Formula; Space group; Functional; Result
ZrTi₆Ge₄; R3̄m, no. 166; HSE12s; calculated VBM–CBM gap 0.00 eV
CsMnInCl6; P312; HSE06; mean atomic volume 33.3 Å3/atom